Simulation summary

With DFT-r2SCAN, we obtain for ZrTi$_{2}$Rh in Immm, no. 71 an imaginary dielectric function ε$_{2}$ (interband only) at 3 eV of 13 and an imaginary dielectric function ε$_{2}$ (interband only) at 5 eV of 12.
Calculations on Fe$_{10}$O$_{11}$ in P$\bar{1}$, no. 2 with r²SCAN+U yield a stiffness coefficient c$_{45}$ of 6.9 GPa, a stiffness coefficient c$_{46}$ of -2.3 GPa and a stiffness coefficient c$_{56}$ of 7.0 GPa.